Crystal; Case; Method; Remark; Smallest bond length d(W–Cl) [Å]; Distance from W to its farthest bonded Cl neighbor [Å]; Δz above the uppermost heavy atom of the adsorbate-free surface [Å]
clean (110) surface of RuAl; W atom (bonded to 6 Cl) of intact adsorbed WCl6, adsorbate coverage of 1.00 per nm²; r2SCAN+rVV10; at best metastable, as a reacted form is lower; 2.26; 2.51; 3.8